Simulation summary

Ca₃In₂Ga₉ [Immm] / r²SCAN / volume 21.0 Å³ per atom
BaRh6SiSb3 [P-6m2], 121Sb Mössbauer spectrum / r²SCAN / isomer shift against InSb (Sb) 1.25 mm/s / quadrupole coupling (Sb) -5.21 mm/s / field gradient Vzz (Sb) 11.9 ×10²¹ V/m² / field gradient's asymmetry (Sb) 0.47
Y₄Pd₁₂P [Im3̄m] / r²SCAN / interband ε2 (0.5 eV) 43 / interband ε2 (0.75 eV) 32 / interband ε2 (1 eV) 34 / interband ε2 (1.25 eV) 18 / interband ε2 (1.5 eV) 22 / interband ε2 (2 eV) 21
C₁₄H₁₄N₂S₃ [P1̄] / r2SCAN+rVV10 / nearest neighbours (H–N) 1.03 Å / nearest neighbours (C–H) 1.08 Å / nearest neighbours (C–N) 1.30 Å / nearest neighbours (C–C) 1.37 Å / nearest neighbours (C–S) 1.66 Å
ordered Hg₀.₅Cd₀.₅ReO₄ [C2/m] / r2SCAN+rVV10 shifted to the HSE06 gap / refractive index at 589 nm (at 28° from c) 2.05 / refractive index at 589 nm (along b) 2.05 / refractive index at 589 nm (at 58° from a) 2.07
La₂Pd₃Ga₂ [Cmcm] / r²SCAN / plasma frequency 2.86 eV / rms Fermi velocity 3.37 ×10⁵ m/s / resistivity times mean free path 22.4 ×10⁻¹⁶ Ω m² / lowest plasma frequency 2.34 eV / highest plasma frequency 3.40 eV / resistivity times mean free path along best axis 16.1 ×10⁻¹⁶ Ω m²
ZrBeCd [Cmcm] / r²SCAN / states at the Fermi level 0.36 per eV per atom
Rb₂AuBr₅ [I4mm] / r2SCAN+rVV10 shifted to the HSE06 gap / onset of direct absorption at 10 per μm 1.62 eV / efficiency of an ideal solar cell 0.5 μm thick by direct absorption 31.0 %
Mn₂V₃W(PO₄)₆ [P1] / r2SCAN+U / volume 12.5 Å³ per atom
SrSb₂F₁₀ [Cc] / r2SCAN+rVV10 / gap slope with pressure -179 meV/GPa / theoretical gap slope with log volume 3.70 eV / hydrostatic bulk modulus 20.6 GPa
NiFeTe₂ [P4̄m2] / r2SCAN+rVV10 / net moment 0.00 μB per atom
Gd₃IrGa₂AlGe₂ [Amm2] / r²SCAN / plasma frequency 2.46 eV / rms Fermi velocity 4.58 ×10⁵ m/s / resistivity times mean free path 39.0 ×10⁻¹⁶ Ω m² / lowest plasma frequency 2.36 eV / highest plasma frequency 2.60 eV / resistivity times mean free path along best axis 30.9 ×10⁻¹⁶ Ω m²
Fr₂MoO₂S₂ [C2/c] / r2SCAN+rVV10 / mean Bader basin volume (Fr) 40.6 Å³ / mean Bader basin volume (Mo) 12.8 Å³ / mean Bader basin volume (O) 18.1 Å³ / mean Bader basin volume (S) 36.2 Å³
La₅Sn₃S [P6₃/mcm] / r²SCAN / states at Fermi level with spin-orbit coupling 0.50 per eV per atom
ScNbC₂ [P6₃/mmc] / r²SCAN / daylight through a 10 nm film 36 % / width of hyperbolic range 0.00 eV / mean interband ε2 from 800 to 2500 nm 29
C₄H₅BrN₂S [Pca2₁] / r2SCAN+rVV10 / elastic constant (C11) 30.4 GPa / elastic constant (C12) 11.5 GPa / elastic constant (C13) 12.4 GPa / elastic constant (C22) 15.0 GPa / elastic constant (C23) 15.7 GPa / elastic constant (C33) 19.3 GPa
Ni₅Ru [Pmmn] / r²SCAN / volume 11.2 Å³ per atom
Sr₂EuPtO₆ [P2₁/c] / r²SCAN / mean Bader basin volume (Sr) 16.6 Å³ / mean Bader basin volume (Eu) 14.3 Å³ / mean Bader basin volume (Pt) 11.7 Å³ / mean Bader basin volume (O) 13.6 Å³
PtSe₂ [Cmcm] / r²SCAN / mean Bader basin volume (Pt) 18.7 Å³ / mean Bader basin volume (Se) 21.0 Å³
Na₃AlS₃ [P2₁/c] / r2SCAN shifted to the HSE06 gap / refractive index at 589 nm (along b) 1.96 / refractive index at 589 nm (nearly perpendicular to the bc plane) 1.97 / refractive index at 589 nm (at 9° from c) 1.98
MgVP₂O₇ [P2₁/c] / r2SCAN+U / gap slope with pressure -8.9 meV/GPa / theoretical gap slope with log volume 1.11 eV / theoretical least direct gap slope with log volume 1.11 eV / log moment slope with log volume 0.06 / hydrostatic bulk modulus 124 GPa
Lu2Cu2In [P4/mbm] / r²SCAN / field gradient Vzz (Lu) 10.4 ×10²¹ V/m² / field gradient's asymmetry (Lu) 0.97 / quadrupole coupling size (Lu) 879 MHz / highest NQR line (Lu) 170 MHz / field gradient Vzz (Cu) -3.63 ×10²¹ V/m² / field gradient's asymmetry (Cu) 0.88
Mg₅IrPd₄ [P4/mmm] / r²SCAN / energy of formation -0.65 eV per atom
ordered ScPt₂Ga₀.₅Al₀.₅ [P4/mmm] / r²SCAN / permittivity at 633 nm (ε1) -9.0 / permittivity at 633 nm (ε2) 5.5
alpha-BeI₂ / r2SCAN+rVV10 / distance to the next valence band 0.00 eV
Na₃La₂PuSe₆ [C2/m] / r2SCAN+rVV10 / distance to the next valence band of its spin 0.09 eV / distance to the valence top of the other spin 1.04 eV
AgMnS₂ [C2/m] / r²SCAN / field gradient Vzz (Ag) -19.7 ×10²¹ V/m² / field gradient's asymmetry (Ag) 0.04 / field gradient Vzz (Mn) -0.78 ×10²¹ V/m² / field gradient's asymmetry (Mn) 0.74 / quadrupole coupling size (Mn) 6.24 MHz / highest NQR line (Mn) 1.72 MHz
Sr₂ScNpO₆ [P2₁/c] / r2SCAN+U / sizes of spin moments (with spin-orbit coupling, Np) 1.71 μB
CrPt₂Al₄ [R3̄m] / r²SCAN / net moment 0.00 μB per atom
NdMo₂SbO₉ [C2/c] / r²SCAN / mean Bader basin volume (Nd) 16.1 Å³ / mean Bader basin volume (Mo) 11.1 Å³ / mean Bader basin volume (Sb) 23.0 Å³ / mean Bader basin volume (O) 16.8 Å³
MgCu₄In [F4̄3m] / r²SCAN / unscreened plasma energy of free electrons 6.89 eV / lowest plasmon 12.28 eV / plasmonic quality −ε1/ε2 at 633 nm 0.05 / sunlight absorbed by an opaque piece 30 % / daylight through a 10 nm film 18 % / mean interband ε2 from 800 to 2500 nm 22
ZnSc₆S₄ [Cmcm] / r²SCAN / interband ε2 (0.5 eV) 62 / interband ε2 (0.75 eV) 40 / interband ε2 (1 eV) 29 / interband ε2 (1.25 eV) 22 / interband ε2 (1.5 eV) 20 / interband ε2 (2 eV) 9.9